According to SCAN, SrAs2Se3S in P1 (ordered P1 structure with 41% unlike-atom pairs) (remark: doubtful: it includes the strain energy of another functional's geometry) has an E_rel (reference: P1 ordering, 54% unlike pairs) of 6.282 meV atom⁻¹.